First-principles data

Task: estimate the the study of doping limits (r2SCAN+rVV10, against HSE06's band edges) result for In5SnSb3Te (C2221).
Answer: p-type dopability limit above the valence band edge 0.25 eV and n-type doping limit below the conduction band minimum -0.16 eV